Computed values

With r²SCAN+rVV10, we obtain for C5H6F6O2 (P1) a distance to the next valence band of 0.01 eV. With r²SCAN, we obtain for orthorhombic RuMn2Ti3Si3 (Amm2, orthorhombic) a resistivity times mean free path along worst axis of 155 ×10⁻¹⁶ Ω m² and a spin polarisation of current of 21 %. With HSE, we obtain for triclinic V4Co3CaO12 (P1, triclinic) a theoretical band gap of 2.2 eV. Calculations on orthorhombic Co2Mg4Sc5 (Pbam, orthorhombic) with r²SCAN yield a mean Bader basin volume (Sc) of 15.6 Å³, a mean Bader basin volume (Mg) of 19.9 Å³ and a mean Bader basin volume (Co) of 33.9 Å³.